1. P on Si's site near the interface of pseudomorphic Si0.5Ge0.5 on Si(001), d_int = 3.4 Å (in Si, from interface #1): TASK (remark: one site in one model; shallow levels aren't counted) lowest-energy charge state over the entire Si0.5Ge0.5 bandgap 1 e
2. O interstitial near the interface of SiO2 and Si0.5Ge0.5(001) strained to Si, 0.8 Å into the Si0.5Ge0.5 from interface 2, 2 Si neighbours at charge 0, 2 Si at charge -2: HISS (remark: one site in one model; shallow levels aren't counted; the defect moves or rebonds away from this site) lowest-energy charge state over the entire Si0.5Ge0.5 bandgap 0.00 e
3. (Ge)(O)(Si)Si• center plus Cl near the interface between HfO2/SiO2 and Si0.5Ge0.5(001) epitaxially strained to Si, depth 0.4 Å in Si0.5Ge0.5, interface 4 = lower (001) Si0.5Ge0.5 face meeting SiO2: HSE06 (remark: one site in one model; shallow levels aren't counted; a lower structure may be missing) lowest-energy charge state over the entire Si0.5Ge0.5 bandgap 0.00 e